{"compound": "the reaction NHN* → NH* + N* on Mo(321)", "method": "RPBE//rev-vdW-DF2", "remark": "not checked against measurements", "energy of reaction with all species adsorbed separately [eV]": -2.28}
{"compound": "reaction Ru(dmbd)(CO)3* + O* → Ru(dmbd)(CO)2* + CO2* on Ru(0001)", "system": "dmbd: 2,3-dimethylbutadiene", "method": "optB88-vdW//rev-vdW-DF2", "remark": "this method puts whole depositions too far uphill; a ligand is bound by another atom than usual", "energy of reaction with all species adsorbed separately [eV]": 1.05}